Simulation summary

PBEsol on HSE06 geometries gives the point defect Re_Zn in ZnO (zinc monoxide) (charge +2, spin 3/2, about Cs symmetry, nucleus: Zn with 4 O at 1.94 to 1.99 Å, 3.55 Å from the atom with the most spin, mean of 2 alike) (remark: another electronic state than HSE06's) an eQV_zz/h (⁶⁷Zn) of 15.6 MHz and a N↑ − N↓ in the atom's Voronoi cell of 0.021 electrons.